Task: estimate the DD-r2SCANH with spin-orbit coupling result for InRbTe2 in I4/mcm.
Answer: calculated VBM–CBM gap 2.03 eV

Task: estimate the DD-r2SCANH with spin-orbit coupling result for CsTlAg2Te2 in P-3m1.
Answer: calculated VBM–CBM gap 1.08 eV

Task: estimate the r2SCAN+rVV10 result for ClLuO in P4/nmm.
Answer: calculated VBM–CBM gap 5.53 eV

Task: estimate the r2SCAN meta-GGA result for Se2SnTa in P63/mmc.
Answer: calculated VBM–CBM gap 0.00 eV

Task: estimate the GW (G0W0@r2SCAN) result for β-AlLiO2 (start: r²SCAN).
Answer: calculated VBM–CBM gap 8.50 eV

Task: estimate the r2SCAN meta-GGA result for GdRuZn2 in Fm-3m.
Answer: calculated VBM–CBM gap 0.00 eV

Task: estimate the GGA-PBE result for BiBrO in C2/m.
Answer: calculated VBM–CBM gap 2.15 eV
Experimentally, BiBrO (P4/nmm) has a band gap of 2.8 eV.

Task: estimate the r2SCAN meta-GGA result for Li2MgO2 in P-3m1.
Answer: calculated VBM–CBM gap 5.91 eV